trigonal MnPdTe₂ (P3̄m1, No. 164), uniaxial [0001] strain of -1% by DFT (LDA) => calculated band gap 0.0 eV
rhombohedral PbSc₂B₂S₇ (R32, No. 155) by DFT-PBEsol (remark: doubtful: it includes the strain energy of another functional's geometry) => ΔE_f -0.8 eV atom⁻¹
tetragonal sodium alanate (P4₂/nmc, No. 137) by mBJ => calculated min. direct gap 6.649 eV
trigonal YGa₃Al₂N₆ (P3m1, No. 156) by PET-OMAD-S (machine-learned potential) => ΔE_f -1.0 eV atom⁻¹
cubic PtNiSi (F4̄3m, No. 216), at 20 GPa by DFT-r2SCAN => average volume per atom 13 Å^3/atom
monoclinic chromium(II) bromide (C2/m, No. 12), at 3 GPa by DFT-HSE06 (remark: not the ground state) => largest local magnetic moment (spin contribution) 3.567 μ_B
In2GeSiO7 (Cm) by SevenNet-0 (machine-learned potential) => average volume per atom 13 Å^3/atom
orthorhombic ZnNi₂O₄ (Imma, No. 74), in the unit cell of ZnV₂O₄ by DFT-PBEsol => electronic density of states near the Fermi level (within about 0.4 eV) 0.611 states/eV per atom, largest local magnetic moment (spin contribution) 0.726 μ_B